Simulation summary

We ran DFT-r2SCAN on MoSi2-type OsAl2 (001) and found that its γ_surf is 2.13 J m-2.
When BiTeI (100) [F-43m, No. 216] is calculated with r2SCAN+rVV10, the γ_surf is 0.25 J m-2.
We ran DFT-r2SCAN on BaYAlTiO6 (001) [Cm, No. 8] (remark: may be polar) and found that its γ_surf is 1.12 J m-2.
We ran r2SCAN+rVV10 on the (001) surface of FeRuTe2Se2 [Pm] (no spin) (remark: may be polar) and found that its γ_surf is 1.23 J m-2.
When ordered W0.5Mo0.5Se2 (0001) [P-6m2, No. 187] is calculated with r2SCAN+rVV10, the γ_surf is 0.19 J m-2.
When Pt2TiO6 (0001) [P-31m, No. 162] is calculated with DFT-r2SCAN, the γ_surf is 0.99 J m-2.
We ran DFT-PBEsol on the (10-11) surface of Sc2AsTe [P63/mmc] and found that its γ_surf is 1.02 J m-2.
We ran DFT-r2SCAN on Ni2CrWO8 (210) [Pmma, No. 51] and found that its γ_surf is 0.56 J m-2.
When the (112) surface of KBa2SiO4F [I4/mcm] is calculated with DFT-r2SCAN, the γ_surf is 0.65 J m-2.
We ran r2SCAN+rVV10 on ordered CdSb0.75As0.25 (100) [P2_1, No. 4] and found that its γ_surf is 0.54 J m-2.
When GaSi2Se (10-12) [P-3m1, No. 164] is calculated with r2SCAN+rVV10, the γ_surf is 1.23 J m-2.
We ran DFT-r2SCAN on Zr2CoNiGeSb (010) [I2_12_12_1, No. 24] (no spin) and found that its γ_surf is 1.97 J m-2.